DFT results

formula & case & method & remark & bond dissociation energy D_0 [eV] \\
\hline
cleavage of the WH$_{2}$Cl$_{2}$–Cl bond in gas-phase WH$_{2}$Cl$_{3}$ & - & B2GP-PLYP-D3(BJ)//ωB97X-D3(BJ) & not checked against measurements; a structure keeps a stray imaginary mode & 3.64 \\
the gas-phase dissociation Ru(allyl)Cl(CO)3 → Ru(allyl)Cl(CO)2 + CO & - & PBE0-D3(BJ)//ωB97X-D3(BJ) & not checked against measurements & 1.62 \\
the gas-phase dissociation CF3C≡CF → C3F3 + F & parent molecule: tetrafluoropropyne & CCSD(T)//ωB97X-D3(BJ) & not checked against measurements & 5.01 \\
separation of gas-phase Y(OH) into neutral Y and OH fragments & - & ωB97M-V//ωB97X-D3(BJ) & not checked against measurements; an atom's spin-orbit lowering may be too small & 5.58 \\
separation of gas-phase Ca(O$_{2}$CH) into neutral Ca and O$_{2}$CH fragments & - & r2SCAN-D4//ωB97X-D3(BJ) & not checked against measurements & 4.81 \\
the gas-phase dissociation WF3 → WF2 + F & - & CCSD(T)//ωB97X-D3(BJ) & not checked against measurements; a ground state's spin is unsure & 5.21 \\
gas-phase dissociation Ru(dmpd)2 → Ru(dmpd) + dmpd & dmpd: 2,4-dimethylpentadienyl & B2GP-PLYP-D3(BJ)//ωB97X-D3(BJ) & not checked against measurements; spin-contaminated & 5.30 \\
gas-phase dissociation AlCl2(NEtMe) → AlCl2 + NEtMe & - & r2SCAN-D4//ωB97X-D3(BJ) & not checked against measurements & 3.65 \\
gas-phase dissociation MgH(vinyl) → Mg(vinyl) + H & - & PBE0-D3(BJ)//ωB97X-D3(BJ) & not checked against measurements & 2.77 \\
gas-phase dissociation Te(OH)(OEt) → Te(OH) + OEt & - & PBE0-D3(BJ)//ωB97X-D3(BJ) & not checked against measurements; a structure keeps a stray imaginary mode & 2.20 \\
gas-phase dissociation In(OiPr)3 → In(OiPr)2 + OiPr & - & PBE0-D3(BJ)//ωB97X-D3(BJ) & not checked against measurements & 2.87 \\
splitting of GaCl(g) into atomic gallium and atomic chlorine & - & CCSD(T)//ωB97X-D3(BJ) & not checked against measurements & 4.71 \\
gas-phase dissociation SbCl2(NMe2) → SbCl2 + NMe2 & - & B2GP-PLYP-D3(BJ)//ωB97X-D3(BJ) & not checked against measurements & 2.44 \\
the gas-phase dissociation nBu → C2H5 + C2H4 & parent molecule: butyl radical & CCSD(T)//ωB97X-D3(BJ) & not checked against measurements & 0.91 \\
the gas-phase dissociation ZrCl4(OH2) → ZrCl3(OH2) + Cl & - & r2SCAN-D4//ωB97X-D3(BJ) & not checked against measurements & 4.81 \\
gas-phase dissociation TiCl3(NEtMe) → TiCl3 + NEtMe & - & r2SCAN-D4//ωB97X-D3(BJ) & not checked against measurements & 3.18 \\